Simulation summary

ωB97M-V//r2SCAN+rVV10 run on amorphous InGaZnO4 with 6.9 OH per nm², reaction O-InCl2* + H2O → O-InCl(OH)* + HCl (co-reactant's ligand exchange; following O-H* + InCl3 → O-InCl2* + HCl; the grafted In is bonded to three O of the surface), 1.16 nm² cell (remark: not checked against measurements; one patch of a glass that a learned potential made) finished: adsorption energy before reaction (negative if bound) = -1.03 eV, reaction energy (from the separated reactants to the separated products) = 0.62 eV
r2SCAN+rVV10//rev-vdW-DF2 run on reaction BC* → B* + C* on Si-terminated tetragonal WSi2(112) (remark: the same calculation in rev-vdW-DF2 missed its lab check; the surface itself rearranges) finished: activation barrier from the adsorbed reactant = 2.04 eV
rev-vdW-DF2 run on low-cristobalite SiO2(101) (single-silanol coverage: 4.9 nm⁻²), band of the antisymmetric C-H stretch of CH2 bonded to two C (mixed with the antisymmetric C-H stretch of CH3 bonded to C; one mode per cell) at the reacting site after the step O-H* + Si(nPr)(OMe)3 → O-Si(nPr)(OMe)2* + MeOH, simulation cell of 1.6 nm² (remark: the product may have lower forms) finished: mean length of the stretching bonds = 1.104 Å
HSE06 on r2SCAN geometries run on Ga2O3 in the amorphous phase, O atom (neighbours Ga at 1.86 Å (which has 4 O), Ga at 1.87 Å (3 O), Ga at 1.91 Å (4 O); 3.36 Å from the defect) at an O vacancy holding one H (charge 0; as H on metal; the missing O was bonded to 3 Ga; nearest metals Ga at 1.7 Å, Ga at 2.0 Å, Ga at 2.2 Å, Ga at 3.0 Å and Ga at 3.4 Å) (remark: a learned potential made the glass; this form is never the stable one in HSE06) finished: net s spin on the atom (in its PAW sphere) = 0.008 electrons, net p spin on the atom (in its PAW sphere) = 0.057 electrons
r2SCAN on r2SCAN+rVV10 geometries run on bare α-Al2O3(0001), surface Al atom (bonded to 3 O, and to O of the adsorbate; 0.3 Å above the adsorbate-free surface's top heavy atom; one of 2 alike) beside intact adsorbed CoCp(CO)2, coverage 0.73 per nm² finished: Bader charge of Al (ground state) = 2.48 e, Bader charge of Al (with the core hole, counting its charge) = 2.96 e
ωB97M-V//r2SCAN+rVV10 with a CCSD(T) cluster correction run on H-covered (0001) surface of the 4H polytype of SiC, with bilayer steps, reaction SiH2(g) + H* → SiH3* (insertion in a surface bond) at a surface C atom at a step's edge, surface supercell of 2.62 nm² (remark: not checked against measurements; a barrierless path may exist) finished: activation barrier (from the adsorbed state) = 0.84 eV, reverse barrier = 2.87 eV, overall barrier (largest rise from any state to a later one) = 0.84 eV
r2SCAN ΔSCF run on amorphous phase of In-Ga-Zn-O with 1:2:1 cation stoichiometry, O atom (neighbours Zn at 1.93 Å (which has 4 O), Ga at 1.96 Å (4 O), In at 2.14 Å (5 O), In at 2.58 Å (6 O); 2.04 Å from the defect) at an O vacancy holding one H (charge -1; as H on metal; the missing O was bonded to 1 In, 2 Ga and 1 Zn; nearest metals Ga at 1.8 Å, In at 2.0 Å, In at 2.2 Å, Zn at 2.5 Å and In at 3.2 Å) (remark: not checked against measurements; a learned potential made the glass; the structure isn't a minimum in HSE06; metals trap two of the electrons, and in HSE06 such forms are almost never as stable as charge +1; without the cell's charged background, about 0.2 eV higher per unit of positive charge) finished: core-level O 1s binding-energy shift (relative to its element's mean in the defect-free film) = -0.95 eV
LDA run on polar orthorhombic (Pca21) HfO2 with Mg on 6.25% of the cation sites and compensating vacancies on 3.12% of the O sites, (001) film at 0% biaxial strain, one quasi-random Hf30Mg2O62 cell, single domain, axis 1 the long one and 3 along the polarization as counted from fluorite (remark: not checked against measurements) finished: elastic constant C44 = 78 GPa, elastic constant C55 = 85 GPa, elastic constant C66 = 112 GPa